- CHCCHCHCCH on W(110): rev-vdW-DF2 shortest C-W distance (adsorbate C, surface W) 2.18 Å, max. C-C bond length (adsorbate) 1.47 Å